We ran DFT (LDA) on a neutral F interstitial in Bi2Sb2SeTe5 [#12] (30 atoms per supercell, pure elements as reference) (remark: doubtful: it includes the strain energy of another functional's geometry) and found that its energy of formation is -2.22 eV.

When a neutral vacant Pd site in Pd2OCl2 [#141] (30 atoms per supercell, pure elements as reference) is calculated with rev-vdW-DF2 (remark: doubtful: it includes the strain energy of another functional's geometry), the energy of formation is 1.72 eV.

We ran vdW-DF-cx on a neutral Se-on-W antisite defect (next to 5 S and 1 Se) in W2Nb2S7Se [#1] (calculated in a cell of 24 atoms) and found that its DOS near EF (about ±0.4 eV) is 0.370 states/eV per atom.

We ran DFT-HSE06 on Fe incorporated on the vanadium sublattice (site 2 of 4) in V8Nb3Zr [#156] (sublattice concentration 1/24) and found that its ΔE_sub is 0.17 eV.

When the (100) face of AgRbO2 [#15] (d_slab = 16.3 Å) is calculated with vdW-DF-C09 (remark: doubtful: it includes the strain energy of another functional's geometry), the γ_surf is 0.57 J m-2.

We ran DFT-HSE06 on Mn2TaTi3 [#123] (remark: doubtful: it includes the strain energy of another functional's geometry) and found that its ΔEf is 0.33 eV/atom.

When Nb incorporated on the Ti sublattice in PtCoMnTi [#216] (sublattice concentration 1/8) is calculated with optPBE-vdW, the DOS near EF (about ±0.4 eV) is 0.944 states/eV per atom, the spin polarization near the Fermi level is -15.58 %, the net spin magnetisation per cell is 41.98 Bohr magnetons and the largest single-site spin moment (m_max) is 3.516 Bohr magnetons.

When the (110) surface of Ba2SrCa [P4mm] (16.9 Å film) is calculated with DFT-r2SCAN, the E_vac − EF is 2.57 eV.